- La2CoPtC (P4/mmm): r2SCAN DOS at the Fermi level 0.45 per eV per atom
- MgB2C2 (Pnnm): GW (G0W0 from r2SCAN) calculated bandgap energy 2.4 eV
- In2Ba5As (I4/mcm): r2SCAN mean Bader basin volume V_Bader of Ba 35.5 Å3, mean Bader basin volume V_Bader of In 48.4 Å3, mean Bader basin volume V_Bader of As 53.3 Å3
- ScTi3Ga3 (P63/m): r2SCAN ΔHf -0.4 eV per atom
- SnIn3Ba (Imm2): r2SCAN (remark: metallic, and in good metals electrons carry most of the heat) ratio of bulk modulus to shear modulus 3.85, compressional wave velocity 2.89 km/s, shear-wave speed cs 1.27 km/s, vm 1.43 km/s, Debye temperature θD 136 K, lower limit of lattice thermal conductivity 0.31 W/mK
- CuMgSi2P4 (I-4): r2SCAN DOS at the Fermi level 0.60 per eV per atom
- C7H14BrNO (P-1): HSE06 calculated bandgap energy 5.2 eV
- VSb4O12 (P1): r2SCAN+U C44 54.4 GPa, C55 58.2 GPa, C66 134 GPa, C14 -10.6 GPa, C15 8.4 GPa, C16 9.0 GPa
- Cs2TlNiOF5 (I4mm): r2SCAN+U maximum local spin magnetic moment μ_spin within a sphere 1.71 Bohr magnetons
- Ag3CuPd2 (P-1): r2SCAN mean Bader basin volume V_Bader of Pd 16.4 Å3, mean Bader basin volume V_Bader of Cu 12.4 Å3, mean Bader basin volume V_Bader of Ag 15.9 Å3
- AgCeBaSe2S (Cmcm): HSE06 calculated direct gap Eg^dir 2.33 eV
- RbLaTiSe4 (P21/m): r2SCAN+rVV10 titanium 3d band centre (filled states only, valence band top at zero) -1.77 eV, per-atom electron population of the occupied Se(4p) states 4.7, selenium 4p band centre (filled states only, valence band top at zero) -1.66 eV
- BaCo3V2O10H2 (R-3m): HSE06 maximum absolute local magnetic moment on Co (atomic-sphere integration) 2.56 Bohr magnetons
- PtPdY2 (P2_1/m): r2SCAN absorptive part of the interband relative permittivity at 3 eV 10, absorptive part of the interband relative permittivity at 5 eV 7.5
- Ta3Ti3Si4 (Amm2): r2SCAN bulk modulus B 189 GPa
- InRh2Ta2Sb (I-42d): r2SCAN main component Vzz of the EFG tensor at Ta 6.62 ×10²¹ V/m², Ta quadrupolar asymmetry parameter ηQ 0.97, size of the Ta NMR quadrupolar coupling CQ 507 MHz, highest nuclear quadrupole resonance frequency of tantalum 97.6 MHz, main component Vzz of the EFG tensor at Rh 3.03 ×10²¹ V/m², Rh quadrupolar asymmetry parameter ηQ 0.89